Si substituting for Cu at the coincidence interface of Al-terminated θ-CuAl2(001) with Ti(0001), one solute atom per 1.08 nm², matched at 3:15 surface cells, rotated by 15°, Ti strained by 0.1% and -3.6%
functional: DFT (r2SCAN)
remark: not checked against measurements; an idealized interface, with no sites tried inside the Ti; the partner has distorted; the host has moments that may be an artifact; the interface was relaxed in a higher electronic state; the solute relaxes over 1 Å off that site
lowest segregation energy, referenced to a substitutional site in bulk CuAl2 (negative values favour segregation): -1.21 eV

HfO2/SiO2 bilayer on (110) silicon, Hf atom (bonded to 5 O at 1.97 to 2.22 Å; 2.3 Å from the defect's centre; 1.4 Å into the amorphous HfO2 from the SiO2/HfO2 interface nearest the channel's upper face) at an O vacancy (charge 0; 0.6 Å into the amorphous SiO2 from the SiO2/HfO2 interface nearest the channel's upper face) in a stack
functional: PBEsol ΔSCF on HSE06 geometries
remark: atoms' shifts narrowly missed their lab check; one small model of the interface; without the defect, a final state kept from drawing electrons into an empty level; a final state kept from drawing electrons into an empty level; the frozen core made Hf's shifts 21% too large in test molecules
EB(Hf 4f, with defect) − EB(Hf 4f, same atom without defect): -0.36 eV
initial-state term of ΔEB(Hf 4f) relative to the same atom in the defect-free model: -0.13 eV
final-state contribution to the Hf 4f core-level shift relative to the same atom without the defect: -0.23 eV

a-InGaZnO (In:Ga:Zn = 5:1:6), Zn atom (bonded to 4 O; 3.51 Å from the defect) at interstitial H (charge -1; as H on metal; nearest metals Zn at 1.7 Å, Zn at 1.9 Å, In at 2.3 Å, Zn at 2.5 Å and Zn at 3.1 Å)
functional: LAK on r2SCAN geometries
remark: such values missed their lab check; a learned potential made the glass; usually not the lowest form at this charge; includes a lasting rearrangement of the glass
⁶⁷Zn NQCC (C_Q): 21.1 MHz

C-type yttrium oxide, Sb_Y center, on the Y site with 6 O neighbours at a mean 2.28 Å, net spin 0 μB at charge +2 and 1 μB at charge +1
functional: DD-r2SCAN
remark: one charge is never the lowest (negative U); such values missed their lab check
FWHM at 0 K of the luminescence from electron capture by a centre of charge +2: 0.46 eV